Simulation summary

Formula & Space group & Theory & Volume [Å3/atom] \\
\hline
Cu$_{3}$K$_{3}$Se$_{2}$S & Cmcm & r2SCAN+rVV10 & 22.7 \\